Simulation summary

amorphous-phase Si$_4$O$_5$N$_2$, one CO2 molecule, lowest-energy interstitial site of one cell, centre 2.72 Å from the nearest pristine host atom, shortest contact with the host C···O 2.74 Å, static configuration by r²SCAN+rVV10 (remark: a learned potential made the glass; for the intact gas, which may also react with the glass) => harmonic wavenumber of the guest with the glass held still (highest mode) 2400 cm-1, harmonic wavenumber of the guest with the glass held still (2nd highest mode) 1350 cm-1, harmonic wavenumber of the guest with the glass held still (3rd highest mode) 630 cm-1, harmonic wavenumber of the guest with the glass held still (4th highest mode) 630 cm-1, harmonic wavenumber of the guest with the glass held still (5th highest mode) 150 cm-1, harmonic wavenumber of the guest with the glass held still (6th highest mode) 130 cm-1
N on O's site in amorphous In-Ga-Zn oxide (In:Ga:Zn = 4:2:3), at an O site originally bonded to Ga at 1.80 Å, Zn at 1.89 Å, In at 2.14 Å by HSE (remark: a learned potential made the glass; not checked against measurements, and a related check on crystals missed; a single hole may be bound too weakly; one site in one model) => transition level below conduction band (+1/0) 0.73 eV, transition level below conduction band (0/-1) 1.07 eV, transition level above valence band (+1/0) 1.51 eV, transition level above valence band (0/-1) 1.17 eV